## tetragonal TiVN (P4/mmm)
PET-OMat-S (machine-learned potential) results
bulk modulus: 212 GPa

## V2CAsP (P2/m)
rVV10 results
volume: 13.1 Å³ per atom

## orthorhombic Mn5Ge (Cmmm)
optB86b-vdW results
remark: doubtful: it includes the strain energy of another functional's geometry
formation energy: -0.08 eV per atom

## trigonal SrCu2Se2 (P-3m1)
DFT-r2SCAN results
remark: without LO-TO splitting
highest zone-center phonon frequency: 187 cm⁻¹